Simulation summary

film of Mg(0001) [P6$_{3}$/mmc] on ZrN(100) [Fm$\bar{3}$m] by r²SCAN+rVV10 → W$_{sep}$ 1.25 J m-2, shortest nearest-neighbor distance across the interface 2.31 Å, work function difference (Mg minus ZrN) 1.72 eV
Er3Si5 on GaAs(001) by r2SCAN → interfacial energy -0.0387 J m-2
monolayer MoS2 on Pb(111) by r²SCAN+rVV10 → rigid work of separation 0.448 J m-2, interlayer spacing at the contact 3.23 Å, contact work function 3.85 eV, change in E$_{vac}$ after adding the 2D layer 0.690 eV
film of TlInSe$_{2}$(100) [I4/mcm] on Ag$_{3}$PSe$_{4}$(010) [Pmn2$_{1}$] by r²SCAN+rVV10 → W$_{sep}$ 0.323 J m-2, shortest nearest-neighbor distance across the interface 2.87 Å, interfacial dipole -0.179 eV
W(110) [Pm$\bar{3}$n] on an InGaAs$_{2}$(100) [P$\bar{4}$m2] [zincblende (110)] substrate by r²SCAN+rVV10 with HSE06 band edges (remark: this method failed a lab check: a barrier's change between two metals on one substrate) → electron injection barrier 0.193 eV, hole injection barrier 0.366 eV
film of ScVO$_{4}$(100) [I4$_{1}$/amd] on SnO$_{2}$(110) [P4$_{2}$/mnm] by r²SCAN+rVV10 → W$_{sep}$ 1.60 J m-2, shortest nearest-neighbor distance across the interface 2.00 Å, interfacial dipole -0.412 eV
film of InSb(110) [F$\bar{4}$3m] on SrO(100) [Fm$\bar{3}$m] by r²SCAN+rVV10 with HSE06 band edges → valence-band offset (InSb minus SrO) 2.25 eV, conduction-band offset (InSb minus SrO) -2.43 eV
film of LaAsTe(001) [Pnma] on AlP(110) [F$\bar{4}$3m] by r²SCAN+rVV10 with HSE06 band edges → valence-band offset (LaAsTe minus AlP) 1.32 eV, conduction-band offset (LaAsTe minus AlP) -0.495 eV
film of SrSe(100) [Fm$\bar{3}$m] on Zn$_{2}$SnO$_{4}$(001) [Imma] [spinel (100)] by r²SCAN+rVV10 with HSE06 band edges → valence-band offset (SrSe minus Zn$_{2}$SnO$_{4}$) 1.66 eV, conduction-band offset (SrSe minus Zn$_{2}$SnO$_{4}$) 1.78 eV
Er$_{2}$CuAl$_{3}$ (#166) by r2SCAN → ΔH$_{f}$ -0.52 eV/atom
film of V(110) [Im$\bar{3}$m] on AlSb(110) [F$\bar{4}$3m] by r²SCAN+rVV10 (remark: this method failed a lab check: work of separation) → W$_{sep}$ 2.50 J m-2
film of CaS(100) [Fm$\bar{3}$m] on La$_{2}$Si$_{2}$O$_{7}$(001) [P2$_{1}$/c] by r²SCAN+rVV10 → W$_{sep}$ 0.809 J m-2, shortest nearest-neighbor distance across the interface 2.24 Å, interfacial dipole -0.0239 eV
monolayer PdSe2 on In(101) by r²SCAN+rVV10 with HSE06 band edges (remark: this method failed a lab check: a barrier's change between two contacts, against spectra) → electron injection barrier 0.554 eV, hole injection barrier 1.69 eV
film of SrCuAs(10$\bar{1}$0) [P6$_{3}$/mmc] on MoTe$_{2}$(0001) [P6$_{3}$/mmc] by r²SCAN+rVV10 → W$_{sep}$ 0.481 J m-2, shortest nearest-neighbor distance across the interface 2.47 Å, interfacial dipole -0.515 eV
ML TiS$_{3}$/Ni(111) by r²SCAN+rVV10 with HSE06 band edges (remark: the sheet didn't stay whole; this method failed a lab check: a barrier's change between two contacts, against spectra) → electron injection barrier 0.198 eV, hole injection barrier 0.917 eV
film of ZrOS(100) [P2$_{1}$3] on SrTiO$_{3}$(100) [Pm$\bar{3}$m], fit 2 by r²SCAN+rVV10 → W$_{sep}$ 2.45 J m-2, shortest nearest-neighbor distance across the interface 1.91 Å, interfacial dipole -0.879 eV
film of MoO$_{3}$(100) [Pnma] on YOF(0001) [R$\bar{3}$m] by r²SCAN+rVV10 with HSE06 band edges → valence-band offset (MoO$_{3}$ minus YOF) -2.01 eV, conduction-band offset (MoO$_{3}$ minus YOF) -5.47 eV
film of SrHfO$_{3}$(010) [Pnma] on InP(100) [F$\bar{4}$3m], fit 2 by r²SCAN+rVV10 with HSE06 band edges → valence-band offset (SrHfO$_{3}$ minus InP) -1.99 eV, conduction-band offset (SrHfO$_{3}$ minus InP) 2.37 eV
film of Ta(110) [Im$\bar{3}$m] on AlSb(100) [F$\bar{4}$3m], fit 2 by r²SCAN+rVV10 (remark: this method failed a lab check: work of separation) → W$_{sep}$ 2.49 J m-2
P-6m2 MoP(10-11) on I4/mmm HfH2(101) by r²SCAN+rVV10 → W$_{sep}$ 3.31 J m-2, shortest nearest-neighbor distance across the interface 1.90 Å, work function difference (MoP minus HfH$_{2}$) 0.818 eV
Fm-3m TiN(100) on Fm-3m KCl(100) by r²SCAN+rVV10 → shortest nearest-neighbor distance across the interface 3.09 Å, interfacial dipole 0.636 eV
film of AgAlS$_{2}$(101) [I$\bar{4}$2d] on NbRuSb(110) [F$\bar{4}$3m] by r²SCAN+rVV10 with HSE06 band edges → valence-band offset (AgAlS$_{2}$ minus NbRuSb) -1.56 eV, conduction-band offset (AgAlS$_{2}$ minus NbRuSb) 0.639 eV
film of ZnF$_{2}$(110) [P4$_{2}$/mnm] on ScVO$_{4}$(101) [I4$_{1}$/amd], fit 3 by r²SCAN+rVV10 → W$_{sep}$ 0.654 J m-2, shortest nearest-neighbor distance across the interface 1.98 Å, interfacial dipole 0.957 eV
NdAu2Al2 (P4/nmm), (103) surface by r2SCAN → surface formation energy 1.27 J m-2